Task: estimate the SCAN+rVV10 result for Sc2S2Se (space group R-3m).
Answer: electron band mass 0.85 m_e